Formula, System, Method, Remark, Result
Cl-terminated α-cristobalite SiO2(101) (4.9 Cl nm⁻²), "etch step (*O)3SiCl + HCl(g) → (*O)2SiCl2 + *OH (HCl breaking the Si-O back bond), 1.63 nm² cell", HSE06-D3(BJ)//r²SCAN+rVV10 with a CCSD(T) cluster correction, not checked against measurements, adsorption energy before reaction (negative if bound) -0.17 eV; reaction energy (from the separated reactants to the product) 0.96 eV
Ge(100)-(2×1) surface with every surface dimer terminated by one I per atom, "etch step (*Ge)2(*GeI)GeI + I(g) → (*Ge)2GeI2 + *GeI• (I• breaking the Ge-Ge dimer bond), 1.28 nm² cell", HSE06-D3(BJ)//r²SCAN+rVV10 with a ωB97M-V cluster correction, not checked against measurements; without the halogen atom's spin-orbit coupling, adsorption energy before reaction (negative if bound) -0.33 eV
otherwise H-passivated Si(110) surface, "reaction Ga(CH3)3(g) → Ga(CH3)2* + CH3* (dissociative adsorption) at two top atoms that face each other across a trough (bare Si and bare Si), 1.25 nm² cell", r²SCAN+rVV10, not checked against measurements, adsorption energy before reaction (negative if bound) -0.44 eV; reaction energy (from the separated reactants to the product) -2.86 eV